- KCoClF3 in P4bm: r2SCAN+rVV10 calculated electronic band gap 0.6 eV
- ordered Ba0.5Sr0.5S in R-3m: HSE06 calculated electronic band gap 3.2 eV
- LiSbSe2 in Cm: HSE06 calculated electronic band gap 0.3 eV
- Mg7TaO5N3 in P4mm: HSE06 calculated electronic band gap 2.0 eV